Computed values

When ordered Sn$_{0.5}$Ge$_{0.5}$Se$_2$ (I$\bar{4}$) is calculated with HSE06@PBE, the theoretical energy band gap is 2.19 eV. We ran LDA on NaZnP (P4/nmm) (+1.5% uniaxial strain along [001]) and found that its theoretical energy band gap is 0.82 eV.